At the DD-r2SCANH with spin-orbit coupling level, K2ZnZrSe4 (Cm) shows an excess of the least direct gap over the band gap by DD-r2SCANH of 0.00 eV.

According to r2SCAN+rVV10, Au3NbTe4 (P-43m) has a computed least direct gap of 1.35 eV.

At the DFT-r2SCAN level, a (013)-oriented surface of Sc2TeS2 (Fddd, No. 70) shows a surface energy of 0.41 J/m2.

According to r2SCAN+rVV10, CdHfO3·H2O (Amm2, No. 38) has a magnetic moment of 0.00 μB/atom.